| Formula | Space group | Case | Theory | Remark | Result |
|---|---|---|---|---|---|
| InSbTe₃ | P2₁/m, No. 11 | - | hybrid DFT (HSE06) | - | calculated band-gap energy 0.00 eV |
| gadolinium gallium garnet (Ga₅Gd₃O₁₂) | - | Ag interstitial defect (Agᵢ) | DFT (r2SCAN) | may include the filling of a band, with the framework broken | binding energy of an extra silver atom to the host lattice -6.15 eV |